Within DFT (r2SCAN), diffusion of the interstitial H along the coincidence interface of Al3Sc(111) with O-terminated α-quartz SiO2(0001) (matched at 3:4 surface cells, rotated by 30°, SiO2 strained by 1.7% and 1.7%) (remark: this method missed its lab check; an idealized interface; a lower structure may exist) is found to have a migration barrier (along [10-1]) of 1.05 eV, a migration barrier (along [-12-1]) of 1.05 eV, a migration barrier in the easiest direction minus the bulk's of 0.89 eV and a migration barrier in the easiest direction minus the bulk's, plus the segregation energy of -0.52 eV.
Si on Pd's site paired with one Pd vacancy in Pd2Si [P-62m] was studied in RPBE (remark: the same calculation in r2SCAN missed its lab check on diffusion in compounds; its lowest form is 2 × Pd vacancy plus Si interstitial; a lower path may exist; may depend on the cell's size; the crystal distorts easily, so it may depend on the cell), where its migration barrier (along c) equals 1.26 eV, its migration barrier counted from the lowest metastable state on its path (along c) equals 1.14 eV and its saddle-point energy relative to the unreconstructed defect (along c) equals 0.88 eV.
Cu diffusing by the vacancy mechanism in tantalum(IV) carbide [No. 225] (on the Ta sublattice, in a pair with one Ta vacancy) was studied in RPBE on r2SCAN geometries (remark: not checked against measurements; activation energies built on it missed their lab check), where its migration barrier (in all three dimensions) equals 3.95 eV and its top of the highest hop in which the guest moves (above the lowest guest-vacancy pair) equals 0.21 eV.
diffusion of the pair of substitutional S and a vacancy on Ni sites in bulk CsCl-type NiAl was studied in DFT-PBEsol (remark: not checked against measurements), where its migration barrier equals 2.70 eV.
Within DFT (r2SCAN), diffusion of the Co vacancy along the coincidence interface of Si-terminated CoSi2(111) with Ta-terminated WC-type TaN(0001) (coincidence-site match of 7:12 surface cells, θ = 10.9°, TaN strain -2.2%, -2.2%) (remark: this method missed its lab check; an idealized interface) is found to have a migration barrier (along [-101]) of 3.05 eV, a migration barrier (along [1-21]) of 3.05 eV, a migration barrier in the easiest direction minus the bulk's of 0.43 eV and a migration barrier in the easiest direction minus the bulk's, plus the segregation energy of -0.21 eV.
Cl diffusing interstitially in wurtzite gallium mononitride [No. 186] (path: the lowest for long-range travel, charge +1) was studied in DFT-PBEsol (remark: not checked against measurements), where its migration barrier equals 0.88 eV.
Ru diffusing by the vacancy mechanism in tungsten monocarbide [No. 187] (on the C sublattice, in a pair with one C vacancy) was studied in PBEsol on r2SCAN geometries (remark: not checked against measurements; an upper bound; activation energies built on it missed their lab check), where its migration barrier (within the (001) plane) equals 3.54 eV, its upper bound on the migration barrier (in all three dimensions) equals 5.13 eV and its top of the highest hop in which the guest moves (above the lowest guest-vacancy pair) equals 1.79 eV.
Within DFT-PBEsol, a vacant Al site in HfAl3 [No. 139] (D0₂₂ phase) (remark: the same calculation in r2SCAN missed its lab check on diffusion in compounds) is found to have a migration barrier (in the basal plane) of 1.06 eV, an activation energy of diffusion, formation plus migration (in the basal plane, stoichiometric crystal at 300 °C) of 3.31 eV, a migration barrier (along c) of 1.16 eV and an activation energy of diffusion, formation plus migration (along c, stoichiometric crystal at 300 °C) of 3.40 eV.
B diffusing interstitially in zinc-blende SiGe [No. 216] (an ordered alloy, path: the lowest for long-range travel, charge +1) was studied in hybrid DFT (HSE06) (remark: not checked against measurements), where its migration barrier equals 0.64 eV.
Within DD-r2SCAN, diffusion of the P_N-Va_N complex in wurtzite aluminium nitride [No. 186] (path: the lowest for long-range travel within one plane, charge +1) (remark: not checked against measurements) is found to have a migration barrier of 5.24 eV.
diffusion of the Cu self-interstitial along the coincidence interface of Al-terminated θ-CuAl2(001) with TiN(001) (coincidence-site match of 1:4 surface cells, θ = 0°, TiN strain 0.3%, 0.3%) was studied in DFT (r2SCAN) (remark: this method missed its lab check; an idealized interface), where its migration barrier (along [010]) equals 1.78 eV, its migration barrier (along [-100]) equals 1.78 eV, its migration barrier in the easiest direction minus the bulk's equals 1.04 eV and its migration barrier in the easiest direction minus the bulk's, plus the segregation energy equals -0.50 eV.
Diffusion of the In_Ta-Va_Ta complex in WC-type tantalum(III) nitride (path: the lowest for long-range travel within one plane) was studied in DFT-PBEsol (remark: not checked against measurements), where its migration barrier equals 3.78 eV.
Ag diffusing by the vacancy mechanism in titanium disilicide [No. 70] (substituting for Si, as a complex with a vacant Si site, axes ordered a < b < c) was studied in optB86b-vdW on r2SCAN geometries (remark: not checked against measurements; activation energies built on it missed their lab check), where its migration barrier (within the (001) plane) equals 0.98 eV, its upper bound on the migration barrier (in all three dimensions) equals 1.14 eV and its top of the highest hop in which the guest moves (above the lowest guest-vacancy pair) equals 0.76 eV.
Within DFT-PBEsol, Br migration by the interstitial mechanism in alpha-Al2O3 [R-3c] (path: the lowest for long-range travel, charge +1) (remark: not checked against measurements) is found to have a migration barrier of 1.16 eV.
Within rev-vdW-DF2, diffusion of the Si self-interstitial in bulk B20 CoSi (remark: the same calculation in r2SCAN missed its lab check; the defect's lowest form includes an antisite, and might come apart) is found to have a migration barrier of 0.73 eV.
Sn diffusing interstitially in hexagonal lanthanum sesquioxide (path: the lowest for long-range travel within one plane, charge 0) was studied in DFT-PBEsol (remark: not checked against measurements), where its migration barrier equals 0.65 eV, its migration volume (positive if pressure raises the barrier) equals 3.6 Å³, its slope of the migration barrier with tensile biaxial strain in the (001) plane equals 94 meV/%, its slope of the migration barrier with tensile strain under uniaxial stress along [100] (minimum over orientations) equals -105 meV/% and its slope of the migration barrier with tensile strain under uniaxial stress along [100] (maximum over orientations) equals 146 meV/%.
Within RPBE, diffusion of the Zr_Co-Va_Co complex in CaF2-type cobalt disilicide (path: the lowest for long-range travel) (remark: not checked against measurements) is found to have a migration barrier of 2.10 eV.
the Zr adatom on Al/Zr-terminated L12 Al3Zr(111) (ideal cut) was studied in RPBE (remark: the same calculation in r2SCAN missed its lab check on pure metals' adatoms; its lowest form is Zr on Al's site plus Al adatom; uses lower magnetic states in which it wasn't relaxed), where its migration barrier equals 0.74 eV, its activation energy of diffusion, formation plus migration (stoichiometric crystal at 300 °C) equals 3.06 eV, its migration barrier counted from the lowest metastable state on its path equals 0.20 eV and its saddle-point energy relative to the unreconstructed defect equals 0.41 eV.
Cu diffusing by the vacancy mechanism in TaTiN2 [No. 141] (ordered alloy, substitutional on the N site, paired with a N vacancy) was studied in RPBE on r2SCAN geometries (remark: not checked against measurements; activation energies built on it missed their lab check), where its migration barrier (along [010]) equals 2.37 eV, its upper bound on the migration barrier (in all three dimensions) equals 2.58 eV and its top of the highest hop in which the guest moves (above the lowest guest-vacancy pair) equals 1.85 eV.
Within RPBE, V_ZrV_Al in Al3Zr4 [No. 191] (remark: the same calculation in r2SCAN missed its lab check on diffusion in compounds; a lower path may exist) is found to have a migration barrier (along c) of 2.11 eV and an activation energy of diffusion, formation plus migration (along c, stoichiometric crystal at 300 °C) of 5.90 eV.
Within DFT (r2SCAN), a surface Al vacancy on Al-terminated CuAl(110) (C2/m phase) (β = 125° unit cell, ideal cut with the energetically most stable termination) (remark: this method missed its lab check on pure metals' adatoms; a lower form of the defect may exist; this ideal face wouldn't be stable in equilibrium; the path runs obliquely to this direction) is found to have a migration barrier (along [1-10]) of 0.79 eV, an activation energy of diffusion, formation plus migration (along [1-10], stoichiometric crystal at 300 °C) of 1.04 eV, a migration barrier (across [1-10]) of 0.79 eV and an activation energy of diffusion, formation plus migration (across [1-10], stoichiometric crystal at 300 °C) of 1.04 eV.
Within optB86b-vdW on r2SCAN geometries, Ag diffusing interstitially in titanium diboride [No. 191] (remark: not checked against measurements) is found to have a migration barrier (within the (001) plane) of 1.91 eV, a migration barrier (in all three dimensions) of 2.55 eV, an energy of the true interstitial above the lowest form, where it takes a host atom's site of 1.45 eV and a migration barrier as a true interstitial, never resting on a host atom's site of 0.45 eV.
Zn diffusing interstitially in 4H-carborundum (path: the lowest for long-range travel within one plane, charge +2) was studied in DFT (r2SCAN) (remark: not checked against measurements), where its migration barrier equals 1.34 eV, its migration volume (positive if pressure raises the barrier) equals 1.1 Å³, its slope of the migration barrier with tensile biaxial strain in the (001) plane equals 93 meV/%, its slope of the migration barrier with tensile strain under uniaxial stress along [100] (minimum over orientations) equals 20 meV/% and its slope of the migration barrier with tensile strain under uniaxial stress along [100] (maximum over orientations) equals 67 meV/%.
Within DFT (r2SCAN), Na migration by the interstitial mechanism in diamond cubic Si [Fd-3m] (path: the lowest for long-range travel, charge +1) is found to have a migration barrier of 1.20 eV.
Ni diffusing interstitially in tantalum disilicide [No. 180] was studied in RPBE on r2SCAN geometries (remark: not checked against measurements), where its migration barrier (along [100]) equals 2.17 eV, its migration barrier (in all three dimensions) equals 2.38 eV and its solution energy at the highest saddle (against bulk Ni) equals 3.29 eV.
Within DFT-PBEsol, Ge diffusing interstitially in hafnium zirconate [No. 7] (an ordered alloy, path: the lowest for long-range travel along one line, charge 0) (remark: not checked against measurements) is found to have a migration barrier of 1.38 eV.
Within RPBE, diffusion of the Si vacancy along the coincidence interface of C54 TiSi2(001) with Si-terminated 3C-SiC(111) (matched at 3:7 surface cells, rotated by 10.7°, SiC strained by 1.6% and 1%, with a the shortest axis and c the longest) (remark: the same calculation in r2SCAN missed its lab check; an idealized interface; may depend on the cell's width) is found to have a migration barrier (along [110]) of 1.18 eV, a migration barrier (in the plane, perpendicular to [110]) of 1.18 eV, a migration barrier in the easiest direction minus the bulk's of 0.77 eV and a migration barrier in the easiest direction minus the bulk's, plus the segregation energy of -0.99 eV.
Within DFT (r2SCAN), diffusion of the Si self-interstitial along the Σ11 (113)[1-10] symmetric tilt grain boundary in fluorite NiSi2 (remark: not checked against measurements) is found to have a migration barrier (along [1-10]) of 1.20 eV and a migration barrier (along [33-2]) of 1.86 eV.
Within PBEsol on r2SCAN geometries, Cu migration by the vacancy mechanism in Nb [Im-3m] (on Nb's site, paired with a vacancy of Nb) (remark: not checked against measurements) is found to have a migration barrier (in all three dimensions) of 1.06 eV, a top of the highest hop in which the guest moves (above the lowest guest-vacancy pair) of 1.06 eV and a solute-vacancy binding energy (positive if they attract) of 0.30 eV.
Co diffusing interstitially in AlTiN2 [No. 141] (alloy with ordered site occupancies) was studied in DFT (r2SCAN) (remark: not checked against measurements), where its migration barrier (along [100]) equals 1.18 eV, its migration barrier (in all three dimensions) equals 1.40 eV and its solution energy at the highest saddle (against bulk Co) equals 7.60 eV.
Cu diffusing interstitially in nickel monosilicide [No. 62] (short axis b, intermediate axis a, long axis c) was studied in DFT (r2SCAN) (remark: not checked against measurements), where its migration barrier (along [010]) equals 1.52 eV, its migration barrier (within the (100) plane) equals 1.63 eV, its migration barrier (in all three dimensions) equals 1.71 eV, its solution energy at the highest saddle (against bulk Cu) equals 3.26 eV, its energy of the true interstitial above the lowest form, where it takes a host atom's site equals 0.27 eV and its migration barrier as a true interstitial, never resting on a host atom's site equals 1.37 eV.
Within DFT-PBEsol, diffusion of the W vacancy in bulk C11b WSi2 (remark: not checked against measurements) is found to have a migration barrier of 6.02 eV.